added Sn atom in a-Ti$_{42}$Si$_8$N$_{50}$, initially placed in the largest voids and relaxed, averaged over sites / r2SCAN (remark: not checked against measurements; a learned potential made the glass; the glass settled further at some sites) / solution energy relative to bulk Sn 0.81 eV
(100)-oriented Si$_{0.5}$Ge$_{0.5}$ with a 2×1 surface whose dimer atoms each carry one H, etch step (*Ge)(*Si)Si(OH)2 + H2O(g) → (*Ge)Si(OH)3 + *SiH (H2O breaking the Si-Si back bond; once the site has reacted with 1 H2O), at the Si that starts bonded to O at 1.64, O at 1.65, Si at 2.36 and Ge at 2.41 Å, whose 2.36 Å bond breaks, 1.22 nm² cell / rev-vdW-DF2//r2SCAN+rVV10 (remark: not checked against measurements; one random arrangement of the alloy) / pre-reaction adsorption energy (negative = favorable) -0.47 eV / product energy relative to the separated reactants -0.82 eV
HMe-amd adsorbed on Al/Sc-terminated Al3Sc(111), HMe-amd: N,N'-dimethylacetamidine / rev-vdW-DF2 / ΔZPE of adsorption 0.03 eV / net Bader charge of the adsorbate -1.46 e / work function shift on adsorption at 1 adsorbate per 1.16 nm² -0.88 eV / upper end of the adsorbate's harmonic vibrational spectrum 3308 cm⁻¹
adsorbate-free Si(001)-(2x1), band of the antisymmetric deformation of SiH3 bonded to Si (2 modes per cell) at the reacting site after the step SiH4(g) → SiH3* + H* (at the two atoms of one dimer (bare Si and bare Si)), computational cell 2.4 nm² in area / PBEsol (remark: the product may have lower forms) / ω$_{harm}$ (intensity-weighted mean) 889 cm⁻¹
Ir/o-Hf$_{0.5}$Zr$_{0.5}$O$_2$/Ir stack in short circuit ((001)-oriented Pca2_1 film, (111)-oriented metal), 8 cation monolayers, chemically ordered, fcc Ir epitaxially strained to the ferroelectric, atomically sharp interfaces, monodomain, P referenced to the Fm-3m fluorite phase, layers counted along P / r2SCAN+rVV10 (remark: not checked against measurements; the electrode is strained by up to 6.7%) / cation ⟨q$_{Bader}$⟩ in cation layer 7 2.67 e / cation ⟨q$_{Bader}$⟩ in cation layer 8 2.50 e
gaseous CuCl(PMe3), name: chloro(trimethylphosphine)copper / B2GP-PLYP-D3(BJ)//ωB97X-D3(BJ) (remark: not checked against measurements; the double hybrid and the other functionals disagree; an electronic state is unsure) / vertical IP 9.51 eV
amorphous In-Ga-Zn oxide (In:Ga:Zn = 1:3:2), metal with the most spin at an O vacancy (charge +1) / LAK on r2SCAN geometries (remark: not checked against measurements; a learned potential made the glass; the isotropic part lacks core polarization; such forms are almost never the stable ones; some sites may ionize in a larger cell) / isotropic ¹¹⁵In hyperfine coupling (mean over 10 sites where that is In) 3329 MHz / ¹¹⁵In contact hyperfine constant (min over sites where that atom is In, N = 10) 2190 MHz / ¹¹⁵In isotropic hyperfine constant A$_{iso}$ (highest of the 10 sites at which that atom is In) 4731 MHz / scatter (1σ) of the isotropic ¹¹⁵In hyperfine coupling (over 10 sites where that is In) 864 MHz / isotropic ¹¹⁵In hyperfine coupling (mean over the 5 sites where it's bonded to 4 O) 3800 MHz / isotropic ¹¹⁵In hyperfine coupling (mean over the 4 sites where it's bonded to 5 O) 2830 MHz
TiB$_2$ (P6/mmm), hydrogen trapped by the titanium vacancy / RPBE on rescaled r2SCAN geometries (remark: not checked against measurements) / log₁₀ c$_v$ for 50% H trapping at 100 °C (c$_v$ in vacancies per host atom) -16.9 / log₁₀ c$_v$ for 50% H trapping at 400 °C (c$_v$ in vacancies per host atom) -9.8 / log₁₀ c$_v$ for 50% H trapping at 800 °C (c$_v$ in vacancies per host atom) -6.6
InP, V$_\text{P}$, charge +2, spin 1/2, about C3v symmetry, nucleus: In with 4 P at 2.55 to 2.59 Å, 3.98 Å from the atom with the most spin, mean of 6 alike / PBEsol on HSE06 geometries (remark: this charge is never the stable one) / spin density integrated over the atom's Voronoi cell 0.005 electrons
breaking of the Si-Si bond in SiH$_2$-SiH$_2$ by HF$_2$⁻ in water (amorphous silicon modeled as the ring SiH$_2$(SiH$_2$)$_3$), plus 3 explicit H2O, etchant conc. 1 M, proceeding associatively / ωB97M-V/SMD//B3LYP-D4 (remark: this method missed its lab check) / Gibbs energy of activation at 25 °C taken as the largest increase from the reactants or any preceding minimum 55.3 kJ mol⁻¹ / per-bond log10 TST rate (rate in s⁻¹) for 1 M etchant at T = 25 °C 3.1 / log10 of the dilute-limit bimolecular TST rate constant per bond in M⁻¹ s⁻¹ at 25 °C 3.1
the gas-phase ion-pair formation e⁻ + InMe2(NMe3) → InMe2⁻ + NMe3⁺ + e⁻ / B2GP-PLYP-D3(BJ)//ωB97X-D3(BJ) (remark: not checked against measurements) / reaction threshold energy from thermochemistry at 0 K 7.18 eV
InGaZnO$_4$ (amorphous, low density, 5.24 g/cm³), Zn atom (bonded to 4 O; 3.18 Å from the defect) at interstitial H (charge -1; as a hydroxyl; nearest metals Zn at 2.5 Å, In at 2.7 Å, Zn at 2.7 Å, Ga at 3.0 Å and Zn at 3.2 Å) / r2SCAN (remark: not checked against measurements; a learned potential made the glass; metals trap two of the electrons, and in HSE06 such forms are almost never as stable as charge +1; includes a lasting rearrangement of the glass; without the cell's charged background, about 0.2 eV higher per unit of positive charge; with the core hole its sign may differ) / ΔE$_B$(Zn 1s, initial state) with respect to the pristine-film Zn average -0.01 eV / defect-induced initial-state shift in the Zn 1s binding energy of the same atom -0.06 eV
(Mg, Hf)-codoped w-AlN with Mg on 16.7% and Hf on 16.7% of cation sites, (0001) thin film under -1% biaxial strain, one quasirandom Al$_{32}$Mg$_8$Hf$_8$N$_{48}$ supercell, monodomain state / r2SCAN+rVV10 / e33 (clamped-ion) -0.51 C/m2 / ionic contribution to the piezoelectric coefficient e33 2.56 C/m2 / clamped-ion elastic constant C33 413 GPa
AlN (wurtzite), Sc content 41.7% of all cation sites, adjacent basal planes filled in turn by Sc, stress: 0, cell: Al$_{28}$Sc$_{20}$N$_{48}$, polarization reversal path: lowest found without constraints, formula units switched: 48 / r2SCAN+rVV10 / transition-state volume per cation 23.15 Å3 / axial ratio c/a of the saddle-point configuration 1.360 / calculated E$_{gap}$ (at the transition state) 2.9 eV
TaH2(NH3)Cp2 adsorbed on N-terminated ε-TaN(10-11) / RPBE//rev-vdW-DF2 (remark: the same calculation in rev-vdW-DF2 missed its lab check) / formation energy w.r.t. Ta(s) + CH$_4$(g) + NH$_3$(g) + H$_2$(g) 10.80 eV
monoclinic (P21/c) HfO2 with Y on 6.25% of the cation sites and Nb on 6.25% of the cation sites, clamped to the polar phase's (001) plane at +2% biaxial strain, in its own lowest orientation, one quasi-random Hf28Y2Nb2O64 cell / r2SCAN+rVV10 (remark: not checked against measurements) / ε$_r$^S (static, mean) 18.3 / clamped static ε$_⊥$ with the long axis and the twofold axis in-plane 21.0 / tr(ε$_∞$)/3 4.64 / lowest principal low-frequency permittivity at constant strain, electronic plus ionic 15.0 / intermediate principal static κ at fixed strain 18.6 / largest principal low-frequency dielectric constant, clamped (fixed strain) 21.1
O vacancy that has trapped two H in amorphous In–Zn oxide of composition In:Zn = 1:1 / DD-PBE0 (remark: a learned potential made the glass; not checked against measurements) / standard deviation over sites of the Fermi level at which charge states +2 and 0 have equal formation energy 0.26 eV / std. dev. of ε(+2/0) across sites, each charge state taken after any hop to lower energy 0.34 eV
BN (F$\bar{4}$3m), As$_\text{N}$ / DD-RSH-CAM / free-to-bound emission linewidth at 300 K (electron capture in charge state +1) 0.75 eV
amorphous Si3N4 with 4.3 NH2 and 4.3 NH per nm², RuO4 adsorbed on a full inhibitor layer of acetylacetone (enol) (bound by Hacac + NH2* → C5H7O2* + NH3; 3.4 per nm²), 1.16 nm² cell / rev-vdW-DF2//r2SCAN+rVV10 (remark: not checked against measurements; one patch of a glass that a learned potential made; the slab has a lower form) / molecular adsorption energy (negative if bound) -0.40 eV
B2(ads) → 2 B(ads) on mixed-terminated (Al/Co) CoAl(110) / harmonic transition-state theory on optB88-vdW//rev-vdW-DF2 (remark: the same calculation in rev-vdW-DF2 missed its lab check on barriers; the surface itself rearranges; the saddle has no imaginary mode on a rigid slab) / log10(k$_1$/s⁻¹), forward step, T = 200 °C 11.0 / log10(k$_1$/s⁻¹), forward step, T = 300 °C 11.4 / log10(k$_1$/s⁻¹), forward step, T = 400 °C 11.7
CH$_3$C(C)NCCH on Co/Si-terminated CoSi(100) / RPBE//rev-vdW-DF2 (remark: the same calculation in rev-vdW-DF2 missed its lab check) / E$_{form}$ (ref. CH$_4$(g), NH$_3$(g), H$_2$(g)) 8.58 eV
amorphous Ga$_2$O$_3$, O atom (bonded to 3 Ga; 2.16 Å from the defect) at an O vacancy holding one H (charge +1; as H on metal; the missing O was bonded to 3 Ga; nearest metals Ga at 1.8 Å, Ga at 2.0 Å, Ga at 2.3 Å, Ga at 3.1 Å and Ga at 3.2 Å) / LAK on r2SCAN geometries (remark: such values missed their lab check; a learned potential made the glass) / ¹⁷O quadrupolar coupling constant C_Q 4.93 MHz
first intermediate in the aqueous cleavage of the In-O bond of In(OH)2(H2O)-OZn(OH)(H2O)2 (a cluster model of an oxide of In, Ga, Zn or Sn, such as IGZO or ITO) by HF, 3 further explicit waters, etchant at 1 mol/L, a path on which the metal first binds the new group; at this point: with the bond whole and a new group other than water on the metal / ωB97M-V/SMD//B3LYP-D4 / WBI of the In–O bond to the leaving group 0.38 / IAO charge on the central In atom 1.60 e / leaving-oxygen IAO charge -0.98 e / Wiberg bond order of the new In–F bond 0.44
the aqueous reaction HOCl + GeH2(SiH3)2 → HCl + GeH2(SiH3)(OSiH3), undissociated molecules at 1 mol/L in pure water, no explicit solvent / LC-ωPBE-D3(BJ)/SMD//B3LYP-D4 (remark: checked against only a few measurements) / free energy of reaction ΔG$_r$ (T = 25 °C) -330.9 kJ mol⁻¹
a-CaMgSi$_2$O$_6$, reaction Si-O + H2O → Si-OH + H-O of one molecule with one Si-O bond, at one 1.59 Å bond picked as typical, with the attacked Si bonded to 4 O, and the leaving O to 1 Si and 2 Ca at angles of 129° and 130° to the bond, with the molecule beside it, before it reacts / r2SCAN+rVV10 (remark: a learned potential made the glass; other bonds change too) / distance between the attacked Si and the leaving O 1.58 angstrom / Si(attacked)–O(molecule) distance 4.11 angstrom / distance d(O–H) between the molecule's O and the H being transferred 1.00 angstrom / internuclear distance r from the migrating H to the leaving-group O 4.13 angstrom
gaseous HfCpF2, name: (cyclopentadienyl)difluorohafnium / ωB97X-D3(BJ) / Hf Hirshfeld charge 0.61 e / Hirshfeld charge on the Cp ligand -0.02 e / Hirshfeld charge on each F atom -0.30 e / Hirshfeld ρ$_s$(Hf) 0.86 / Hirshfeld spin population on the Cp ligand 0.12 / per-atom F Hirshfeld spin population 0.01
HCl on NH$_2$-functionalized α-cristobalite SiO$_2$(101) (4.9 NH$_2$ per nm²), molecular adsorption, coverage 0.61 nm⁻² / CCSD(T)-corrected RPA+rSE//r2SCAN+rVV10 (remark: not checked against measurements; the surface is metastable, as it has a lower form; at best metastable, as a reacted form is lower in r2SCAN+rVV10) / adsorbate binding energy E$_b$ (more negative = stronger binding) -0.37 eV
hydroxylated ZrO$_2$($\bar{1}$11) in the monoclinic phase, with 4.5 bridging OH/nm², reaction [C4H8O]H* + Ru(EtCp)2 → [C4H8O]Ru(EtCp)* + EtCpH (Ru(EtCp)2 = bis(ethylcyclopentadienyl)ruthenium) at a full inhibitor layer of butanal (bound by butanal + H* → C4H9O*; 3.0 per nm²), surface cell area 1.33 nm², p = 10 Pa / transition-state theory on HSE06-D3(BJ)//r2SCAN+rVV10 (remark: not checked against measurements; from a constrained structure, not a true saddle; with estimated vibrations) / Arrhenius activation energy of the reaction from the adsorbed state at 250 °C 2.24 eV / log10 k$_{fwd}$ (k$_{fwd}$ in s⁻¹, adsorbed reactant) at 250 °C -9.1 / log10 of the back-reaction rate constant in s⁻¹ at 250 °C 9.9 / base-10 logarithm of the reactive sticking coefficient, 250 °C -21.2
the aqueous cleavage of the Si-H bond of SiH2(SiH3)-H (a cluster model of silicon) by HF2⁻, 3 further explicit waters, etchant at 1 mol/L, associative path / LC-ωPBE-D3(BJ)/SMD//B3LYP-D4 (remark: this method missed its lab check) / Gibbs free energy of the reactant complex relative to the separated reactants at 25 °C 29.7 kJ mol⁻¹ / G$_{rel}$ of the 1st TS (Si–F formation with 2-fold H transfer, 25 °C, separated reactants as reference) 72.0 kJ mol⁻¹ / G$_{rel}$ of the intermediate (adduct, 25 °C, separated reactants as reference) 70.4 kJ mol⁻¹ / relative Gibbs energy of TS2 (Si-H cleavage and H transfer, 25 °C, separated reactants = 0) 77.8 kJ mol⁻¹ / G(product complex) − G(separated reactants) at 25 °C -45.1 kJ mol⁻¹
isolated Se⁰–Cd⁰ atom pair, lowest-energy state found, separate α and β spatial orbitals / scalar-relativistic r2SCAN / number of spin-up minus spin-down electrons with the atoms 0.3 Å apart 0.00 / number of spin-up minus spin-down electrons with the atoms 0.35 Å apart 2 / number of spin-up minus spin-down electrons with the atoms 0.45 Å apart 2 / number of spin-up minus spin-down electrons with the atoms 0.6 Å apart 2 / number of spin-up minus spin-down electrons with the atoms 0.8 Å apart 0.00 / number of spin-up minus spin-down electrons with the atoms 0.9 Å apart 0.00
aqueous cleavage of the Si-H bond of Si(SiH3)(NH2)(OH)-H (a cluster model of silicon with nitrogen) by OH⁻, plus 3 explicit H2O, etchant conc. 1 M, proceeding associatively / ωB97M-V/C-PCM//B3LYP-D4 (remark: this method missed its lab check) / Gibbs free energy of the reactant complex relative to the separated reactants at 25 °C -4.7 kJ mol⁻¹ / ΔG‡(TS1) vs. separated reactants (Si–O formation + H transfer, 25 °C) 37.7 kJ mol⁻¹ / G$_{rel}$ of the intermediate (adduct, 25 °C, separated reactants as reference) 13.0 kJ mol⁻¹ / G(TS2) − G(separated reactants) for Si–H cleavage with 2 H transfers at 25 °C 30.6 kJ mol⁻¹ / G(product complex) − G(separated reactants) at 25 °C -86.9 kJ mol⁻¹
monoclinic HfO$_2$ (P2$_1$/c), (F$_\text{O}$–N$_\text{i}$) defect complex, charge +1, spin 1/2, on the O site with 3 Hf at a mean 2.08 Å, about C1 symmetry, nucleus: O with 3 Hf at 2.04 to 2.14 Å, 2.5 Å from the atom with the most spin / HSE06 (remark: this charge is never the stable one) / isotropic hyperfine interaction with the oxygen-17 nucleus -15.2 MHz / ¹⁷O dipolar hyperfine coupling T (A∥ = a$_{iso}$ + 2T) -9.11 MHz / spin density integrated over the atom's Voronoi cell 0.051 electrons / s-projected spin magnetization within the atom's PAW sphere 0.002 electrons / p contribution to the site's PAW-sphere spin magnetisation 0.044 electrons